Calculated properties

TlAgNpCl6 (space group P-31c) by r2SCAN+U => volume 32.5 Å³ per atom
orthorhombic Cs5I2P2 (space group Cmce, orthorhombic) by r2SCAN+rVV10 => other spins edge below the valence band top 0.18 eV, other spins edge above the conduction band bottom 1.12 eV
cubic Br12Rb3Sn4 (space group Im-3, cubic) by r2SCAN+rVV10 => states at Fermi level with spin-orbit coupling 0.14 per eV per atom
orthorhombic Cs2PtSeTe (space group Imm2, orthorhombic) by r2SCAN+rVV10 => volume 34.5 Å³ per atom